DFT results

Formula & Space group & Theory & Remark & Magnetic moment [μB per atom] \\
\hline
LuAgSn & P-62m & DFT (PBE) & - & 0.0 \\
Bi2Ge2TeSe4 & P-3m1 & HSE06+D3 & - & 0.0 \\
VAs2 & C2/m & r2SCAN meta-GGA & - & 0.0 \\
KIrSe2 & P63/mmc & DFT (PBE) & - & 0.0 \\
NaCo4Se4 & Pmm2 & r2SCAN meta-GGA & - & 0.0 \\
3R-Ta2CS2 & - & r2SCAN+D3 & - & 0.0 \\
BaBi3Fe4O12 & Pm & r2SCAN+U & - & 0.0 \\
TbCu3S3 & R-3 & HSE06 hybrid DFT & 4f moments left out & 0.0 \\
fluorite-type SrF2 & - & r2SCAN meta-GGA & - & 0.0 \\
KFeO2 & I-4 & r2SCAN+U & - & 0.1 \\
LiScSi & F-43m & r2SCAN+rVV10 & - & 0.0 \\
Sc3Pb & Pm-3m & DFT (PBE) & - & 0.6 \\